According to r2SCAN meta-GGA, Pd₂CoTe₂ (No. 72) has a magnitude of m_s(Co) with SOC of 0.46 μB. At the r2SCAN meta-GGA level, Np₂SrF₁₂ (No. 140) shows a magnitude of m_s(Np) with SOC of 1.65 μB. According to r2SCAN meta-GGA, full-Heusler MnPd₂Sb has a magnitude of m_s(Mn) with SOC of 4.26 μB and a net spin moment μ_S from a spin-orbit calculation of 4.48 μB per formula unit. At the r2SCAN+U level, TaCrCa₂O₆ (No. 12) shows a magnitude of m_s(Cr) with SOC of 2.39 μB.